TASK predicts that orthorhombic samarium bismuth tungsten oxide (SmBiW2O9) (Pnma) (r2SCAN-optimized structure) (remark: 4f levels left out) has a calculated direct gap Eg^dir of 4.16 eV.
r2SCAN0 gives KV2O4(IO3)3 (Ima2) a calculated direct gap Eg^dir of 3.85 eV.